Computed values

wurtzite AlN (P6$_3$mc, No. 186), $\mathrm{C_{N}}$-$\mathrm{Be_{Al}}$ pair, charge -1, spin 1/2, about C3v symmetry, nucleus: Al with 3 N at 1.89 to 1.93 Å and 1 C at 1.90 Å, 1.9 Å from the atom with the most spin, mean of 3 alike | HSE06 (remark: the isotropic part lacks core polarization) | isotropic component of the aluminum-27 hyperfine interaction: -25.2 MHz | ²⁷Al anisotropic hyperfine constant b (A∥ = a + 2b): 2.34 MHz